DFT results

[r²SCAN] AlAs₂Sc₆Se₃ (C2/m, #12): reflectance (450 nm) = 31 %, reflectance (550 nm) = 35 %, reflectance (633 nm) = 40 %, reflectance (650 nm) = 40 %
[r²SCAN] Zr2RuSi2 (C2/m): reflectance (450 nm) = 49 %, reflectance (550 nm) = 49 %, reflectance (633 nm) = 49 %, reflectance (650 nm) = 49 %
[r²SCAN] IrNbPd (Cmcm, #63): reflectance (450 nm) = 60 %, reflectance (550 nm) = 55 %, reflectance (633 nm) = 56 %, reflectance (650 nm) = 56 %
[r²SCAN] Au₄Si₂Sr₃ (C2/m, #12): reflectance (450 nm) = 54 %, reflectance (550 nm) = 59 %, reflectance (633 nm) = 55 %, reflectance (650 nm) = 56 %
[r²SCAN] LaPd₂Pt (P4/mmm, #123): reflectance (450 nm) = 50 %, reflectance (550 nm) = 50 %, reflectance (633 nm) = 52 %, reflectance (650 nm) = 52 %
[r²SCAN] PSrZn (Pnma, #62): reflectance (450 nm) = 36 %, reflectance (550 nm) = 27 %, reflectance (633 nm) = 24 %, reflectance (650 nm) = 24 %
[r²SCAN] AuBa₂Pt₂ (Immm, #71): reflectance (450 nm) = 40 %, reflectance (550 nm) = 41 %, reflectance (633 nm) = 45 %, reflectance (650 nm) = 46 %
[r²SCAN+rVV10] Bi₃Ca₄La₂O₂ (I4/mmm, #139): reflectance (450 nm) = 35 %, reflectance (550 nm) = 36 %, reflectance (633 nm) = 31 %, reflectance (650 nm) = 30 %
[r²SCAN] Ga₄LaZn (P6/mmm, #191): reflectance (450 nm) = 64 %, reflectance (550 nm) = 69 %, reflectance (633 nm) = 71 %, reflectance (650 nm) = 71 %
[r²SCAN+rVV10] AgInSe2 (R3m): reflectance (450 nm) = 25 %, reflectance (550 nm) = 24 %, reflectance (633 nm) = 25 %, reflectance (650 nm) = 24 %
[r²SCAN] P₂Rh₅Sc₂ (P4/mmm, #123): reflectance (450 nm) = 56 %, reflectance (550 nm) = 54 %, reflectance (633 nm) = 64 %, reflectance (650 nm) = 64 %
[r²SCAN] SrIrAl9 (P63/mmc): reflectance (450 nm) = 64 %, reflectance (550 nm) = 62 %, reflectance (633 nm) = 62 %, reflectance (650 nm) = 62 %